With r²SCAN, we obtain for orthorhombic MnTa₃ [Immm] a formation energy from the elements of 0.02 eV/atom.
Calculations on hexagonal Ba₃Na₃SbAs₂ [P6̄2m] with r2SCAN+rVV10 yield a formation energy from the elements of -1.08 eV/atom.
Calculations on Li2PbMg3O6 [C2/m] with r²SCAN yield a formation energy from the elements of -2.27 eV/atom.
With r²SCAN, we obtain for tetragonal GaAu₄Cu₄ [I4/mmm] a formation energy from the elements of -0.03 eV/atom.
Calculations on orthorhombic ZnIrLa₃ [Fmmm] with r²SCAN yield a formation energy from the elements of -0.49 eV/atom.
With r²SCAN, we obtain for tetragonal AlPtMn₂ [I4̄m2] a formation energy from the elements of -0.63 eV/atom.
Calculations on monoclinic AlLa₄Te₃ [P2/c] with r2SCAN+rVV10 yield a formation energy from the elements of -1.46 eV/atom.
Calculations on triclinic MnNaRbS₃ [P1̄] with r2SCAN+rVV10 yield a formation energy from the elements of -1.07 eV/atom.
Calculations on Cs6US6 [R-3] with r2SCAN+rVV10 yield a formation energy from the elements of -1.49 eV/atom.
With r2SCAN+rVV10, we obtain for orthorhombic VRhSe₄ [Pmn2₁] a formation energy from the elements of -0.68 eV/atom.
Calculations on monoclinic TaKOI₄ [C2] with r2SCAN+rVV10 yield a formation energy from the elements of -1.37 eV/atom.
With r²SCAN, we obtain for hexagonal AlIr₃Zr₂ [P6₃/mmc] a formation energy from the elements of -0.98 eV/atom.
Calculations on monoclinic SnPtSr [P2₁/c] with r²SCAN yield a formation energy from the elements of -0.93 eV/atom.
Calculations on hexagonal Co₃SmB₂ [P6/mmm] with r²SCAN yield a formation energy from the elements of -0.36 eV/atom.
Calculations on MgSc5Se6 [C2/m] with r²SCAN yield a formation energy from the elements of -1.72 eV/atom.
Calculations on hexagonal ordered Hf₀.₅Zr₀.₅Ni₃ [P6₃/mmc] with r²SCAN yield a formation energy from the elements of -0.47 eV/atom.
With r2SCAN+rVV10, we obtain for tetragonal Ga₂BaTe₄ [I422] a formation energy from the elements of -0.93 eV/atom.
Calculations on monoclinic PtPd₄Ba₇ [Cm] with r²SCAN yield a formation energy from the elements of -0.54 eV/atom.
Calculations on orthorhombic CuLaP₂ [Fmm2] with r²SCAN yield a formation energy from the elements of -1.02 eV/atom.
With r2SCAN+rVV10, we obtain for Ca2PdCl8 [C2/m] a formation energy from the elements of -1.72 eV/atom.
Calculations on Cr5CoIr6 [Immm] with r²SCAN yield a formation energy from the elements of -0.22 eV/atom.
Calculations on monoclinic HfCe₂Sr₃P₆ [C2/m] with r2SCAN+rVV10 yield a formation energy from the elements of -1.46 eV/atom.
Calculations on tetragonal In₃AuPd₁₂ [P4/mmm] with r²SCAN yield a formation energy from the elements of -0.38 eV/atom.
With r2SCAN+rVV10, we obtain for chalcopyrite MgGeSb₂ a formation energy from the elements of -0.11 eV/atom.
With r2SCAN+rVV10, we obtain for monoclinic TcRbBr₅ [C2/c] a formation energy from the elements of -0.92 eV/atom.
Calculations on orthorhombic AlRu₂ [Cmcm] with r²SCAN yield a formation energy from the elements of -0.39 eV/atom.
Calculations on monoclinic CrFeTe₄ [P2/m] with r2SCAN+rVV10 yield a formation energy from the elements of -0.21 eV/atom.
Calculations on rhombohedral Cu₃BiRb₂F₁₂ [R3̄m] with r²SCAN yield a formation energy from the elements of -2.26 eV/atom.
Calculations on tetragonal Pd₆CoMg [P4/mmm] with r²SCAN yield a formation energy from the elements of -0.22 eV/atom.
Calculations on monoclinic PuCe₂Ca₃N₆ [C2/m] with r²SCAN yield a formation energy from the elements of -1.50 eV/atom.
With r²SCAN, we obtain for tetragonal Sn₄In₂NiSr₂ [I4/mmm] a formation energy from the elements of -0.37 eV/atom.
With r²SCAN, we obtain for cubic WN₂ [Fd3̄m] a formation energy from the elements of -0.30 eV/atom.